DFT results

DFT (r2SCAN) gives Ba2CaSn6 (P-3m1, trigonal) a field gradient Vzz (Ba) of -3.54 ×10²¹ V/m², a field gradient's asymmetry (Ba) of 0.00, a quadrupole coupling size (Ba) of 20.2 MHz, a highest NQR line (Ba) of 10.1 MHz, a field gradient Vzz (Ca) of -1.56 ×10²¹ V/m² and a field gradient's asymmetry (Ca) of 0.00.